Ga₂SSe₂ [I4₁md]
functional: TASK
orientationally averaged effective hole mass (harmonic average): 0.504 m₀

Ta₂W₂Ru [I4/mmm]
functional: MACE-MPA-0 (machine-learned potential)
C44: 117.0 GPa
Poisson's ratio (Voigt–Reuss–Hill average): 0.329
longitudinal sound velocity v_l (polycrystalline): 5.157 km s⁻¹
aggregate shear-wave velocity V_S: 2.605 km s⁻¹
Debye temperature derived from elastic moduli: 342.1 K

ReB2-type ruthenium diboride
functional: optB88-vdW
density of states within about 0.2 eV of the Fermi energy: 0.388 states/eV per atom

Fe₂Co₃Pt [P4mm]
functional: r2SCAN+rVV10
E_form: -0.12 eV per atom

LuMnNiGe₂ [I4̄m2]
functional: PBEsol+DMFT
calculated E_g: 0.00 eV

Sr₂NaO₂Br [R3̄m]
functional: SG4
electron band mass: 0.51 m₀

TiCu₂ [P4/nmm]
functional: DFT (PBEsol)
density of states within about 0.2 eV of the Fermi energy: 0.503 states/eV per atom
Voigt–Reuss–Hill shear modulus: 60.54 GPa
polycrystalline Young's modulus (Hill): 160.1 GPa
C11: 185.2 GPa
C12: 134.1 GPa
C13: 125.7 GPa

Be₄CdTe₅ [I4̄m2]
functional: DFT (r2SCAN)
remark: without LO-TO splitting
highest-frequency Γ mode without LO–TO splitting: 512 cm-1

K₂TlVSe₄ [I4̄2m]
functional: AM05
remark: doubtful: it includes the strain energy of another functional's geometry
E_form: -0.83 eV per atom

MgHgZn2Se4 [P-4m2], -4.5% biaxial strain in the (001) plane
functional: DFT (r2SCAN)
energy relative to the unstrained structure: 21.05 meV atom⁻¹
mean in-plane stress (negative in compression): -3.120 GPa

LaGaAl₃ [I4mm]
functional: OFR2
density of states within about 0.2 eV of the Fermi energy: 0.482 states/eV per atom

Pb₂ZnO₂BrCl [Cm]
functional: DFT (r2SCAN)
electron band mass: 0.44 m₀